## monoclinic hafnium oxide, Bi on the Hf site (BiHf), charge 0, spin 1/2, about C1 symmetry, nucleus: O with 3 Hf at 2.11 to 2.24 Å and 1 Bi at 2.33 Å, 2.33 Å from the atom with the most spin
PBEsol on HSE06 geometries results
remark: this charge is never the stable one
¹⁷O isotropic hyperfine coupling constant: -22.9 MHz
A$_{dip}$(¹⁷O) (A∥ = A$_{iso}$ + 2A_dip): -9.65 MHz
nuclear quadrupole coupling constant of ¹⁷O: -1.93 MHz
∫(ρ↑ − ρ↓) dV over the atom's Voronoi cell: 0.065 electrons